Q: What does r2SCAN+rVV10 give for SiMe3(NMe2) adsorbed on bare cubic TaN(100), distorted (molecular adsorption, coverage 0.65 nm⁻²) (remark: the thin slab distorts; the surface is metastable, as it has a lower form; at best metastable, as a reacted form is lower in r2SCAN+rVV10)?
A: The shortest bond from adsorbate N to surface Ta is 2.46 Å, the maximum change in Si–N bond length upon adsorption is 0.084 Å, the maximum change in C–N bond length upon adsorption is 0.037 Å and the maximum change in C–H bond length upon adsorption is 0.011 Å.